Simulation summary

According to r2SCAN, the O_i⁰ defect in WTi3Si8 (C2, monoclinic) (36 atoms per supercell, pure elements as reference) has a ΔEf of -0.6 eV.
According to PBEsol, the As_P⁰ defect in ordered In0.5Al0.5P0.5As0.5 (Cc, monoclinic) (32 atoms per supercell, pure elements as reference) has a ΔEf of 0.2 eV.
According to PBE, the V_Zn⁰ defect (site 5 of 6) in ordered ZnSe0.5Te0.5 (P3m1, trigonal) (36 atoms per supercell, pure elements as reference) has a ΔEf of 2.1 eV.
According to MACE-MPA-0 (machine-learned potential), the V_O⁰ defect (site 3 of 3) in strontium orthotitanate (Immm, orthorhombic) (referenced to the elemental phases, 35 atoms per supercell, biaxial ε∥ = -0.75% in (100)) has a ΔEf of 5.1 eV.
According to MACE-MPA-0+D3(BJ) (machine-learned potential), the V_Sn⁰ defect in PtSnHfSe6 (P3m1, trigonal) (36 atoms per supercell, pure elements as reference) has a ΔEf of 3.7 eV.
According to PBE, the Li_i⁰ defect in VLi5P2O9 (I4/mcm, tetragonal) (34 atoms per supercell, pure elements as reference) has a ΔEf of -0.4 eV.
According to PBEsol, the V_Ti⁰ defect (site 3 of 3) in ordered TiGe0.25Si1.75 (C2, monoclinic) (24 atoms per supercell, pure elements as reference) has a ΔEf of 4.0 eV.
At the r2SCAN+D3(BJ) level, a neutral In-on-Se antisite (site 2 of 2) in gamma-InSe (R3m) (28-atom cell, In-rich) (remark: doubtful) shows a ΔEf of 1.9 eV.
According to MACE-MPA-0 (machine-learned potential), the V_Ba⁰ defect (site 2 of 3) in 6H-Ta2Ba4O9 (P6_3/m, hexagonal) (30 atoms per supercell, pure elements as reference) has a ΔEf of 6.6 eV.
At the RPBE level, the In_Al⁰ defect in AlInO3 (P6_3/mmc, hexagonal) (30 atoms per supercell, pure elements as reference) shows a ΔEf of 3.7 eV.
According to PBEsol, the V_As⁰ defect in a sheet of GeAsSe (24 atoms per supercell, pure elements as reference) has a ΔEf of 1.6 eV.
At the LDA level, a neutral W vacancy in WMoSSe3 (P3m1) (24-atom cell, from the pure elements) (remark: doubtful: it includes the strain energy of another functional's geometry) shows a ΔEf of 5.3 eV.